Computed values

Crystal  Space group  Method  Re εr at 633 nm wavelength  Im(ε) at 633 nm
Ti₁₀Ge₃Si₃  P6̄2m  r2SCAN  0.01  24
Ca₂IrCu₃Ga₄  P4̄m2  r2SCAN  -15  15
NiRhSn2  P-3m1  r2SCAN  -7.1  10
EuCo2As2  I4/mmm  r2SCAN  -1.0  15
NiSi₃P₂  P1  r2SCAN  22  15
Ru2MnGe  P4/mmm  r2SCAN  8.3  22
La4GeTe3  I4/mmm  r2SCAN+rVV10  4.7  7.3
MgPt₂AuO₆  Cmmm  r2SCAN  8.0  0.64
Sr₃CaRh  Ima2  r2SCAN  -4.1  7.8
MnRh₂Al₃  P4/mmm  r2SCAN  0.90  17
Cu₂SnTe₃  Imm2  r2SCAN+rVV10  9.2  6.9
MnRhGa  P6₃/mmc  r2SCAN  -4.4  16
Ta₂V₄C₃P₃  C2/c  r2SCAN  2.5  21
BaRhGe  P4/nmm  r2SCAN+rVV10  -0.86  9.7
Zr₅Co₂Ir  I4/mcm  r2SCAN  -3.0  26
V2Ru  Cmcm  r2SCAN  7.3  38
TiTa2Mn3  P4/mmm  r2SCAN  19  29
LaRh₃BAs  Cmcm  r2SCAN  5.5  19
BaCu₄As₃  P4/mmm  r2SCAN  -3.8  6.8
Cu6AuGe2  Immm  r2SCAN  -9.6  19
Nb9Pt4Ga  I4/mcm  r2SCAN  -4.1  32
NdPd₂As₂  I4/mmm  r2SCAN  0.78  13
Cu₆Al₅  Cmmm  r2SCAN  -0.99  35
La₂YScSb₄  P2/m  r2SCAN+rVV10  8.7  12
HfZrP₂  P3̄m1  r2SCAN  -2.5  20
Zr  P6₃/mmc  r2SCAN  -0.69  21
Sr₂Pd₄PtGe₃  P4̄m2  r2SCAN  -6.2  13
Ca₃Zn₂Sn  Cmmm  r2SCAN  -7.1  13
BaMg₃In₂  P6₃/mmc  r2SCAN  -12  19
V₂MnRu  Fm3̄m  r2SCAN  0.68  29
Y₂IrCu₂  C2/m  r2SCAN  -2.7  19
CaIr₂AlSi  P4/nmm  r2SCAN  0.93  19